DFT results

We ran DFT-r2SCAN on an O atom (bonded to 5 Zn at 1.87 to 2.22 Å) in amorphous In-Ga-Zn oxide (In:Ga:Zn = 1:3:6) (defect-free, quenched sample 7) (remark: such values missed their lab check; a learned potential made the glass) and found that its quadrupole coupling C_Q of ¹⁷O is 3.52 MHz and its field-gradient asymmetry η is 0.58.